DFT results

We ran PBEsol on antiperovskite InLu$_3$N and found that its phonon-limited (1/ρ)(dρ/dT) at T = 300 K is 0.38 % per K.

We ran PBEsol on Th2CN (R-3m) and found that its phonon-limited (1/ρ)(dρ/dT) at T = 300 K is 0.41 % per K.